* Al7NAs6 [R3], Mg substituting for Al (site 1 of 3), 1 in 21: DFT (LDA) (remark: doubtful) net spin moment of the cell 0.001 μB, largest spin moment on one atom 0.000 μB
* ScAlO3 perovskite [Pnma], Ti substituting for Sc, 1 in 8: DFT-r2SCAN net spin moment of the cell 1 μB, largest spin moment on one atom 0.800 μB
* Ag5InF8 [I-4], neutral O interstitial, 28-atom cell: DFT-r2SCAN net spin moment of the cell 2 μB, largest spin moment on one atom 0.860 μB
* HgCd4S3Te2 [Cm, #8], Sb dopant on a Te site (site 1 of 2), 1/6 substitution: DFT-PBEsol (remark: doubtful) net spin moment of the cell 0.111 μB, largest spin moment on one atom 0.027 μB
* Si8C7Ge [F-43m, #216], P dopant on a C site (site 2 of 2), 1/28 substitution: rVV10 (remark: doubtful) net spin moment of the cell 0.001 μB, largest spin moment on one atom 0.000 μB
* Sb4Te3 [R-3m, #166], Mn dopant on a Sb site (site 4 of 4), with 12.5% manganese: PBEsol+SOC (remark: doubtful: the moment doesn't fit the electron count, so bands are partly filled on this k-mesh) net spin moment of the cell 4.39 μB, largest spin moment on one atom 3.975 μB, largest orbital moment on one atom, in size 0.049 μB
* Cu2K4AsSb [Amm2, #38], C dopant on an As site, 1/4 substitution: DFT-PBEsol net spin moment of the cell 1 μB, largest spin moment on one atom 0.239 μB
* Al6In2AsSb7 [P3m1, #156], Sn dopant on a Sb site (site 6 of 7), 1/28 substitution: AM05 (remark: doubtful) net spin moment of the cell 0.000 μB, largest spin moment on one atom 0.000 μB
* ordered Rb0.5Li0.5Br [P4/nmm, #129], Te dopant on a Br site (6-fold site), 1/16 substitution: optPBE-vdW net spin moment of the cell 1.001 μB, largest spin moment on one atom 0.423 μB
* CdSnSiO5 [C2/c], neutral Si vacancy, 48-atom cell: DFT (LDA) net spin moment of the cell 2 μB, largest spin moment on one atom 0.474 μB
* SnPt6Co [P4/mmm, #123], neutral Pt-on-Co antisite defect, 32 atoms per supercell: r²SCAN+rVV10 (remark: doubtful) net spin moment of the cell 2.04 μB
* GdCa2O3 [C2/m, #12], Y dopant on a Gd site, 1/4 substitution: DFT-HSE06 net spin moment of the cell 7.628 μB, largest spin moment on one atom 7.074 μB
* InSiTe3 [P-31m, #162], Mo dopant on an In site, 1/6 substitution: TASK net spin moment of the cell 3.009 μB, largest spin moment on one atom 2.684 μB
* ordered Mg0.75Hg0.25Se [Pmn2_1, #31], Bi dopant on a Hg site, 1/4 substitution: DFT-PBEsol net spin moment of the cell 0.926 μB, largest spin moment on one atom 0.179 μB
* SiC2N4 [Pn-3m, #224], Ga dopant on a C site, 1/16 substitution: DFT-PBEsol net spin moment of the cell 1 μB, largest spin moment on one atom 0.219 μB
* wurtz-stannite CdCu2SiS4, Gd dopant on a Cd site, 1/4 substitution: DFT-HSE06 (remark: doubtful) net spin moment of the cell 7.75 μB, largest spin moment on one atom 7.073 μB
* pyrochlore Nb2Ca2O7, Y dopant on a Ca site, 1/8 substitution: GAM (remark: doubtful: the moment doesn't fit the electron count, so bands are partly filled on this k-mesh) net spin moment of the cell 0.776 μB, largest spin moment on one atom 0.268 μB
* rock-salt CaO [Fm-3m, #225], Br dopant on an O site, 1/16 substitution: DFT-r2SCAN (remark: doubtful: the moment doesn't fit the electron count, so bands are partly filled on this k-mesh) net spin moment of the cell 0.747 μB, largest spin moment on one atom 0.022 μB
* Sn2PtS3Se3 [P3m1], Ga substituting for Sn (site 1 of 2), 12.5% Ga: BEEF-vdW (remark: doubtful: it relaxed to a cell whose proportions differ from the given one's by over 8%) net spin moment of the cell 0.851 μB, largest spin moment on one atom 0.162 μB
* NbInO4 [Pnc2, #30], neutral In-on-Nb antisite defect, 24 atoms per supercell: DFT (LDA) net spin moment of the cell 1.998 μB, largest spin moment on one atom 0.440 μB
* γ-PbGe4O9, neutral Ge vacancy (site 1 of 3), 28 atoms per supercell: DFT-r2SCAN net spin moment of the cell 0.074 μB, largest spin moment on one atom 0.309 μB
* rock-salt PbSe, Ta dopant on a Pb site, 1/16 substitution: DFT-PBEsol (remark: doubtful: the moment doesn't fit the electron count, so bands are partly filled on this k-mesh) net spin moment of the cell 1.222 μB, largest spin moment on one atom 0.681 μB
* roquesite (InCuS2), Ta dopant on a Cu site, 1/8 substitution: DFT-PBEsol (remark: doubtful: the moment doesn't fit the electron count, so bands are partly filled on this k-mesh) net spin moment of the cell 0.808 μB, largest spin moment on one atom 0.286 μB
* CaMn2SnO6 [R3], In substituting for Sn, 1 in 4: MS-PBEl net spin moment of the cell 31 μB, largest spin moment on one atom 4.047 μB